First-principles data

formula & symmetry & method & average volume of calcium atoms by Bader partitioning [Å^3] & average volume of yttrium atoms by Bader partitioning [Å^3] & average volume of copper atoms by Bader partitioning [Å^3] & average volume of silver atoms by Bader partitioning [Å^3] \\
\hline
AgCaCuY & F-43m & r2SCAN & 14.0 & 17.9 & 27.4 & 31.2 \\